[OFR2] CrMoP₂ (space group P6̄m2, no. 187), P6̄m2 atomic arrangement with 6% mixed pairs (remark: doubtful: it includes the strain energy of another functional's geometry): energy relative to the P-6m2 order with 12% unlike pairs = 3.023 meV/atom